At the r²SCAN level, Sn₂GaTa₅ [I4/mcm] shows an unscreened free-carrier plasma energy ħω_p of 3.15 eV, a minimum Drude plasma frequency over polarization directions of 2.59 eV, an energy of the lowest plasmon mode of 19.50 eV, an absorptance averaged over the solar spectrum in the opaque limit of 45 %, a luminous transmittance of a 10 nm thick film of 23 % and a spectral width of the hyperbolic regime of 0.00 eV.

At the r²SCAN+rVV10 level, C15H17Br2FeN2O3 [P-1] shows a number of electrons in occupied 2p states per N atom of 3.5, a centre of gravity of the occupied N 2p states with respect to the top of the valence band of -5.34 eV, a number of electrons in occupied 1s states per H atom of 0.7, a centre of gravity of the occupied H 1s states with respect to the top of the valence band of -6.06 eV, a number of electrons in occupied 3d states per Fe atom of 5.8 and a centre of gravity of the occupied Fe 3d states with respect to the top of the valence band of -4.15 eV.